First-principles data

Formula & Space group & System & Theory & Result \\
\hline
tetragonal MgLaGa2Al & I-4m2 & neutral antisite aluminum on the magnesium sublattice (Al(Mg)), 25-site supercell & r2SCAN & electronic density of states near the Fermi level (within about 0.4 eV) 0.418 states/eV per atom \\
In3Al5P6Sb2 & Cm & neutral Sb vacancy (next to 4 Al), 48-atom cell & r2SCAN+SOC & electronic density of states near the Fermi level (within about 0.4 eV) 0.065 states/eV per atom \\
tetragonal TaPtZn2 & P4mm & - & r2SCAN+rVV10 & electronic density of states near the Fermi level (within about 0.4 eV) 0.323 states/eV per atom \\
tetragonal Ti4Zr2Co5Rh & I4/mmm & - & PBEsol & electronic density of states near the Fermi level (within about 0.4 eV) 0.911 states/eV per atom; ΔH_mix relative to Ti2ZrCo3 (P4/mmm) and Ti2ZrRh3 (P4/mmm) 8.382 meV per atom \\
trigonal RaCoTeO6 & P312 & - & r2SCAN & electronic density of states near the Fermi level (within about 0.4 eV) 0.317 states/eV per atom; spin polarisation near the Fermi level -97.84 %; max. atomic spin moment m_s 0.715 Bohr magnetons \\
trigonal Hf6Ga2N & P-3m1 & - & rVV10 & electronic density of states near the Fermi level (within about 0.4 eV) 0.823 states/eV per atom; highest Γ-point phonon frequency of the simulation cell 476.5 cm⁻¹ \\
tetragonal HfTaMn2 & P4/mmm & - & PBEsol & electronic density of states near the Fermi level (within about 0.4 eV) 0.850 states/eV per atom; spin polarisation near the Fermi level -10.24 %; max. atomic spin moment m_s 0.170 Bohr magnetons \\
A15 Mo3Pt & Pm-3n & Ni substituting for Mo, 1 in 24 & HSE06 & electronic density of states near the Fermi level (within about 0.4 eV) 0.698 states/eV per atom \\